DFT results

AgCu2PSe4 (I-42m), (100) surface, 11.4 Å film / DFT-LDA / calculated band gap 0.88 eV